Calculated properties

| Compound | System | Theory | Remark | Result |
|---|---|---|---|---|
| reaction Mo(N(CH3)2)4(NH2)* + H* → Mo(N(CH3)2)3(NH2)* + HN(CH3)2* on Mo/N-terminated β-Mo2N(001) | - | rev-vdW-DF2 | - | transition-state Mo–N bond length for the bond being broken 3.54 Å; d(N–H) at the transition state for the incipient bond 1.46 Å; absolute value of the transition-state imaginary frequency, frozen slab 1260 cm^-1; q_ads(TS), net Bader charge -1.09 e; ZPE difference between transition state and initial state -0.01 eV |
| reaction MoCp(CO)2(NO)* → MoCp(CO)2* + NO* on Mo(110) precovered with 4.6 NH per nm² | surface cell area 1.75 nm² | rev-vdW-DF2 | the saddle has no imaginary mode on a rigid slab; a lower path, on which other bonds change too, may exist | transition-state Mo–N bond length for the bond being broken 3.29 Å; q_ads(TS), net Bader charge -3.37 e; ZPE difference between transition state and initial state -0.02 eV |